At the PBEsol on r2SCAN+rVV10 geometries level, a Pca2_1 Hf0.5Zr0.5O2 (010) slab in vacuum (6 cation layers) (polar axis c, Hf and Zr in alternate planes, 2×1 cell, bare, doped with 1 Ge for Hf per 53 Å² cell, dopants in the middle layers) (remark: not checked against measurements) shows a solution energy (rutile GeO2 consumed, monoclinic HfO2 formed) of 0.277 eV per Ge and an absolute change in vacuum-level offset upon doping of 0.23 eV.

According to PBEsol on r2SCAN+rVV10 geometries, a free-standing ZrO2 slab (parent phase: monoclinic P21/c, orientation: (-111), cation layers: 6) (with 2 H2O taken up on each face, doped with 1 Ge for Zr per 44 Å² cell, dopants in the middle layers) (remark: not checked against measurements) has a solution energy (rutile GeO2 consumed, monoclinic ZrO2 formed) of 0.993 eV per Ge.